Simulation summary

According to harmonic transition-state theory on r²SCAN+rVV10//rev-vdW-DF2, the reaction Al(CH3)Cl2* → Al(CH3)Cl* + Cl* on Al-terminated Ni2Al3(10-11) (remark: the same calculation in rev-vdW-DF2 missed its lab check on barriers) has a log10 k_f(200 °C) in s⁻¹ of 8.3, a log10 k_f(300 °C) in s⁻¹ of 9.2, a log10 k_f(400 °C) in s⁻¹ of 9.7, a base-10 logarithm of the per-site reverse rate constant in s⁻¹ at 300 °C and unit coverages of 10.6 and a log10 γ at 300 °C, γ = reaction probability per gas-surface collision of 0.0.
According to harmonic transition-state theory on optB88-vdW//rev-vdW-DF2, iPr-amd ligand loss from adsorbed Al(iPr-amd)(C2H5), giving Al(C2H5)* + iPr-amd* on Al-terminated NiAl(100) (iPr-amd: N,N'-diisopropylacetamidinate) (remark: the same calculation in rev-vdW-DF2 missed its lab check on barriers; DFT didn't follow the whole path) has a log10 k_f(200 °C) in s⁻¹ of 3.4, a log10 k_f(300 °C) in s⁻¹ of 5.1, a log10 k_f(400 °C) in s⁻¹ of 6.4 and a base-10 logarithm of the per-site reverse rate constant in s⁻¹ at 300 °C and unit coverages of -0.2.
According to harmonic transition-state theory on rev-vdW-DF2, the reaction HCOOH* → HCOO* + H* on Ru(0001) precovered with 2.9 PF3 per nm² (1.02 nm² cell) (remark: this method missed its lab check on clean surfaces' barriers) has a log10 k_f(200 °C) in s⁻¹ of 11.1, a log10 k_f(300 °C) in s⁻¹ of 11.5, a log10 k_f(400 °C) in s⁻¹ of 11.8 and a base-10 logarithm of the per-site reverse rate constant in s⁻¹ at 300 °C and unit coverages of 2.6.
At the harmonic transition-state theory on optB88-vdW//rev-vdW-DF2 level, the bond-breaking step HCHO* → HCO* + H* on bromine-precovered molybdenum (110), 6.2 Br nm⁻² (slab area 1.12 × 10⁻¹⁴ cm² per cell) (remark: the same calculation in rev-vdW-DF2 missed its lab check on clean surfaces' barriers) shows a log10 k_f(200 °C) in s⁻¹ of 10.3, a log10 k_f(300 °C) in s⁻¹ of 10.8, a log10 k_f(400 °C) in s⁻¹ of 11.1 and a base-10 logarithm of the per-site reverse rate constant in s⁻¹ at 300 °C and unit coverages of 4.4.
At the harmonic transition-state theory on optB88-vdW//rev-vdW-DF2 level, the transfer of one hydrogen atom from SiH3CH3* to the surface, leaving SiH2CH3*, on CoSi(100) (Co/Si-terminated, 4.3 preadsorbed PF3/nm²) (slab area 1.17 × 10⁻¹⁴ cm² per cell) (remark: the same calculation in rev-vdW-DF2 missed its lab check on clean surfaces' barriers) shows a log10 k_f(200 °C) in s⁻¹ of 10.4, a log10 k_f(300 °C) in s⁻¹ of 10.8, a log10 k_f(400 °C) in s⁻¹ of 11.1, a base-10 logarithm of the per-site reverse rate constant in s⁻¹ at 300 °C and unit coverages of 12.3 and a log10 of the reactive sticking probability at 300 °C, assuming no blocking by the layer of 0.0.
According to harmonic transition-state theory on r²SCAN+rVV10//rev-vdW-DF2, the reaction Rh(acac)(cod)* → Rh(CH3C(O)CHC(CH2)O)(cod)* + H* on Rh(111) precovered with 4.5 C2H5 per nm² (1.57 nm² cell, acac: acetylacetonate, cod: 1,5-cyclooctadiene) (remark: the same calculation in rev-vdW-DF2 missed its lab check on clean surfaces' barriers; the slab's lower magnetic state isn't used; may be too fast, as any rise to the separated fragments isn't counted) has a log10 k_f(200 °C) in s⁻¹ of 5.1, a log10 k_f(300 °C) in s⁻¹ of 6.4, a log10 k_f(400 °C) in s⁻¹ of 7.3 and a log10 of the reactive sticking probability at 300 °C, assuming no blocking by the layer of -3.3.
According to harmonic transition-state theory on rev-vdW-DF2, the H2O2* → 2 OH* step on Ir(111) bearing an adlayer of 2.9 PF3/nm² (slab area 1.03 × 10⁻¹⁴ cm² per cell) (remark: this method missed its lab check on clean surfaces' barriers) has a log10 k_f(200 °C) in s⁻¹ of 12.5, a log10 k_f(300 °C) in s⁻¹ of 12.6, a log10 k_f(400 °C) in s⁻¹ of 12.7 and a base-10 logarithm of the per-site reverse rate constant in s⁻¹ at 300 °C and unit coverages of -6.5.
According to harmonic transition-state theory on rev-vdW-DF2, the reaction Mo(C6H6)2* → Mo(cyclo[CCHCHCHCHCH])(C6H6)* + H* on Si-terminated tetragonal MoSi2(112) precovered with 3.6 N(CH3)2 per nm² (slab area 1.65 × 10⁻¹⁴ cm² per cell) (remark: this method missed its lab check on clean surfaces' barriers; the surface itself rearranges; may be too fast, as any rise to the separated fragments isn't counted) has a log10 k_f(200 °C) in s⁻¹ of -2.4, a log10 k_f(300 °C) in s⁻¹ of 0.1, a log10 k_f(400 °C) in s⁻¹ of 1.8 and a log10 of the reactive sticking probability at 300 °C, assuming no blocking by the layer of -10.8.
According to harmonic transition-state theory on optB88-vdW//rev-vdW-DF2, Si2Cl6(a) → SiCl2SiCl3(a) + Cl(a) on Si-terminated Mo3Si(110) predosed to a coverage of 14.8 F atoms/nm² (slab area 1.35 × 10⁻¹⁴ cm² per cell) (remark: the same calculation in rev-vdW-DF2 missed its lab check on clean surfaces' barriers; the surface itself rearranges; the layer rearranges into a lower form than its reference; the layer has a lower arrangement that the search missed; counts from the reactant's rearranged layer; the top may be too high, as its layer is in a higher form than the reactant's; may include a further rebuilding of the surface; a lower path may have been missed; may be too fast, as any rise to the separated fragments isn't counted) has a log10 k_f(200 °C) in s⁻¹ of -14.7, a log10 k_f(300 °C) in s⁻¹ of -10.1 and a log10 k_f(400 °C) in s⁻¹ of -6.9.
At the harmonic transition-state theory on rev-vdW-DF2 level, the splitting of adsorbed SiH3CH3 into adsorbed SiH2CH3 and one hydrogen adatom on Si-terminated NiSi2(111) with silicon predeposited at an areal density of 15.6 atoms/nm² (slab area 1.15 × 10⁻¹⁴ cm² per cell) (remark: this method missed its lab check on clean surfaces' barriers) shows a log10 k_f(200 °C) in s⁻¹ of 3.8, a log10 k_f(300 °C) in s⁻¹ of 5.1, a log10 k_f(400 °C) in s⁻¹ of 6.1 and a log10 γ at 300 °C, γ = reaction probability per gas-surface collision of -7.6.
At the harmonic transition-state theory on r²SCAN+rVV10//rev-vdW-DF2 level, the reaction Hf(NH3)CpCl3* → HfCpCl3* + NH3* on Hf/N-terminated HfN(100) (remark: the same calculation in rev-vdW-DF2 missed its lab check on barriers; an adsorbate's ring lies on the surface, and has nearly left its metal; the barrier may be far too high, as the path may not begin at the reactant's lowest pose) shows a log10 k_f(200 °C) in s⁻¹ of 0.5, a log10 k_f(300 °C) in s⁻¹ of 2.7 and a log10 k_f(400 °C) in s⁻¹ of 4.2.
At the harmonic transition-state theory on optB88-vdW//rev-vdW-DF2 level, the dissociation of adsorbed CH3CHNCH3 into adsorbed CH3CNCH3 and H on Ni/Si-terminated NiSi(010) (b < a < c setting) (remark: the same calculation in rev-vdW-DF2 missed its lab check on barriers) shows a log10 k_f(200 °C) in s⁻¹ of 7.0, a log10 k_f(300 °C) in s⁻¹ of 8.2, a log10 k_f(400 °C) in s⁻¹ of 9.0, a base-10 logarithm of the per-site reverse rate constant in s⁻¹ at 300 °C and unit coverages of 6.4 and a log10 γ at 300 °C, γ = reaction probability per gas-surface collision of 0.0.